Calculated properties

| Compound | Theory | Shortest bond from adsorbate C to surface Pt [Å] | F-C bond length within the adsorbate [Å] |
|---|---|---|---|
| CF3 adsorbed on Pt(111) | rev-vdW-DF2 | 2.03 | 1.36 |